Calculated properties

hydroxylated m-HfO2(-111) with 2.3 terminal and 2.3 bridging OH groups per nm², reaction O-Si(OEt)3* + H2O → O-Si(OH)(OEt)2* + EtOH (co-reactant's ligand exchange; following O-H* + Si(OEt)4 → O-Si(OEt)3* + EtOH; the grafted Si is bonded to two O of the surface), surface supercell of 1.31 nm² / rev-vdW-DF2//r2SCAN+rVV10 (remark: r2SCAN+rVV10 missed its lab check on barriers; a higher saddle may lie on the way; the barrier may be largely the molecule's release from another site) / transition-state energy relative to the adsorbed state: 1.66 eV / transition-state energy relative to the separated reactants: 0.45 eV
VSi2 (P6222), free-standing 0.95 nm diameter [0001] nanowire, 36 atoms per repeat, as V12Si24 / DFT-r2SCAN (remark: not checked against measurements; magnetic here, unlike the bulk, perhaps spuriously) / excess energy with respect to bulk at 0 K: 0.705 eV per atom / excess energy per unit nominal surface area at 0 K: 2.15 J m⁻²
m-ZrO2, substitutional Ge impurity at the Zr site neighboring a substitutional Ti impurity at the Zr site, minimum-energy configuration at every charge state / DD-r2SCAN (remark: not checked against measurements) / minimum principal component of the elastic dipole tensor, charge state -2, Fermi level at the valence band maximum (positive for expansion): -1.7 eV / intermediate principal component of the defect elastic dipole in charge state -2, Fermi energy at the valence-band maximum, positive for a defect that expands the host: 5.2 eV / elastic dipole tensor, max. principal value (q = -2, EF at VBM, > 0 for expansion): 12.3 eV
reaction CoCp2* → Co(Cp)* + (Cp)* on Co/Si-terminated CoSi(100) precovered with 6.4 Cl per nm², A = 1.56 nm² / harmonic transition-state theory on RPBE//rev-vdW-DF2 (remark: any barrier to entering the layer is left out; DFT didn't follow the whole path; may be too fast, as any rise to the separated fragments isn't counted) / log10 γ (reaction probability per gas-phase collision with the surface, no blocking by the layer, 300 °C): -23.5